First-principles data

Q: What does r²SCAN+rVV10 give for (cyclopentadienyl)tris(dimethylamido)hafnium adsorbed on a full inhibitor layer of butanethiol (bound by BuSH → C4H9* + S* + ½ H2; 2.7 per nm²), less one molecule per cell, on bare W(110) (1.48 nm² cell)?
A: The minimum C(molecule)–W(surface) distance is 2.33 Å, the Δz of the precursor's Hf from the undisturbed layer's top heavy atom, positive above it is 0.2 Å and the net Bader charge of the adsorbed molecule is -0.48 e.